Task: estimate the DFT-r2SCAN result for ordered CuTe0.25S0.75 [Pmn2_1, orthorhombic].
Answer: mass per unit volume 5.26 g/cc, E_hull (compound itself excluded from the hull) 36 meV per atom, cohesive energy per atom 3.54 eV per atom and D(E_F) 0.69 per eV per atom

Task: estimate the r²SCAN+rVV10 result for MgHg2Cd2Te5 [Cm, monoclinic].
Answer: mass per unit volume 6.22 g/cc, E_hull (compound itself excluded from the hull) 7 meV per atom and cohesive energy per atom 2.32 eV per atom

Task: estimate the DFT-r2SCAN result for SrGa2Sb2 [R-3m, rhombohedral].
Answer: mass per unit volume 5.29 g/cc, E_hull (compound itself excluded from the hull) 11 meV per atom, cohesive energy per atom 3.11 eV per atom and D(E_F) 0.02 per eV per atom

Q: What does r²SCAN+rVV10 give for Ac5SiSe4 [I4/m, tetragonal]?
A: The mass per unit volume is 7.69 g/cc, the E_hull (compound itself excluded from the hull) is 0 meV per atom, the cohesive energy per atom is 5.43 eV per atom and the D(E_F) is 0.42 per eV per atom.